{"compound": "gaseous MoCpMe(CO)3", "system": "name: tricarbonyl(cyclopentadienyl)(methyl)molybdenum", "method": "ωB97M-V//ωB97X-D3(BJ)", "remark": "not checked against measurements", "vertical IP [eV]": 7.65, "adiabatic IE [eV]": 7.21, "adiabatic EA with rearrangement of the anion [eV]": 0.76}
{"compound": "gaseous MgS", "system": "name: magnesium monosulfide", "method": "ωB97M-V//ωB97X-D3(BJ)", "remark": "not checked against measurements", "vertical IP [eV]": 7.68, "adiabatic IE [eV]": 7.59, "vertical electron affinity [eV]": 1.95, "EA (adiabatic) [eV]": 2.01, "VDE of the anion [eV]": 2.03}
{"compound": "gaseous ZrCl2Br", "system": "name: bromodichlorozirconium", "method": "B2GP-PLYP-D3(BJ)//ωB97X-D3(BJ)", "vertical IP [eV]": 7.94}
{"compound": "gaseous MgHCl", "system": "name: chlorohydridomagnesium", "method": "B2GP-PLYP-D3(BJ)//ωB97X-D3(BJ)", "remark": "not checked against measurements", "vertical IP [eV]": 10.78, "adiabatic IE [eV]": 10.30, "EA (adiabatic) [eV]": 0.50, "VDE of the anion [eV]": 1.15}
{"compound": "gaseous InCl(NMe2)2", "system": "name: chlorobis(dimethylamido)indium", "method": "B2GP-PLYP-D3(BJ)//ωB97X-D3(BJ)", "remark": "not checked against measurements", "vertical IP [eV]": 7.94, "adiabatic IE [eV]": 7.54, "EA (adiabatic) [eV]": 1.23, "VDE of the anion [eV]": 2.22}
{"compound": "gaseous MgCl(OSiMe3)", "system": "name: chloro(trimethylsiloxo)magnesium", "method": "r2SCAN-D4//ωB97X-D3(BJ)", "remark": "not checked against measurements", "vertical IP [eV]": 9.18, "adiabatic IE [eV]": 8.68, "vertical electron affinity [eV]": 0.44, "EA (adiabatic) [eV]": 0.99, "VDE of the anion [eV]": 1.89}
{"compound": "gaseous CaCl2", "system": "name: calcium dichloride", "method": "CCSD(T)//ωB97X-D3(BJ)", "remark": "not checked against measurements", "vertical IP [eV]": 10.99, "adiabatic IE [eV]": 9.85, "vertical electron affinity [eV]": 0.82, "EA (adiabatic) [eV]": 1.06, "VDE of the anion [eV]": 1.33}
{"compound": "gaseous Zn(OH)(dmap)", "system": "name: (1-dimethylamino-2-propoxo)(hydroxo)zinc", "method": "B2GP-PLYP-D3(BJ)//ωB97X-D3(BJ)", "remark": "not checked against measurements", "vertical IP [eV]": 8.97, "AIE (cation rearranges) [eV]": 7.98}